compound  symmetry  theory  result
KNaO₃Te  P3, #143  PBEsol  effective mass of electrons 1.36 m_e
B₃In₂N₅  Imm2, #44  PBEsol  theoretical density 6.193 g/cc; average nearest-neighbor distance ⟨d_NN⟩ 1.690 angstrom; length of lattice vector a 2.857 angstrom; unit-cell parameter b 14.22 angstrom; cell parameter along the c axis 4.385 angstrom; average distance d_avg from In to the 4 nearest atoms 2.103 angstrom